Calculated properties

Calculations on Pb$_2$Se$_3$ (C2/m) with optB86b-vdW yield a total magnetic moment per atom of 0.0 μ_B/atom.